Task: estimate the r2SCAN+rVV10 with HSE06 band edges result for Co incorporated on the Sn sublattice in Sn3CdCs2Se8 (space group P212121) (site 4a at 0.23 0.43 0.98, in the growth that favours it most).
Answer: defect formation energy E^f for a mid-gap Fermi level 1.51 eV

Q: What does r2SCAN with HSE06 band edges give for a Sr-site vacancy in ScCuSrS3 (space group Cmcm) (in the growth that favours it most) (remark: further charges may be stable)?
A: The defect formation energy E^f for a mid-gap Fermi level is 0.04 eV.

Q: What does r2SCAN with HSE06 band edges give for Sb vacancy in RhSbS3 (space group Pnma) (in the growth that favours it most) (remark: further charges may be stable)?
A: The defect formation energy E^f for a mid-gap Fermi level is 1.01 eV.

Task: estimate the r2SCAN+rVV10 with HSE06 band edges result for Sb incorporated on the Se sublattice in Si2Se (space group Cmcm) (in the growth that favours it most) (remark: further charges may be stable).
Answer: defect formation energy E^f for a mid-gap Fermi level 0.80 eV

Task: estimate the r2SCAN with HSE06 band edges result for Bi vacancy in Hf3Ni4Bi4 (space group I-42m) (site 4e at 0 0 0.27, in the growth that favours it most) (remark: further charges may be stable).
Answer: defect formation energy E^f for a mid-gap Fermi level 4.27 eV

Q: What does r2SCAN with HSE06 band edges give for Ho on Sc's site in Sc2WO6 (space group P42/mnm) (in the growth that favours it most)?
A: The defect formation energy E^f for a mid-gap Fermi level is 0.77 eV.

Task: estimate the r2SCAN with HSE06 band edges result for Al incorporated on the Si sublattice in BeMgSi2P4 (space group I-4) (site 2d at 0 0.5 0.75, in the growth that favours it most).
Answer: defect formation energy E^f for a mid-gap Fermi level 0.55 eV

Task: estimate the r2SCAN with HSE06 band edges result for a Sc-on-In antisite defect in InScS2 (space group R-3m) (in the growth that favours it most) (remark: further charges may be stable).
Answer: defect formation energy E^f for a mid-gap Fermi level 1.74 eV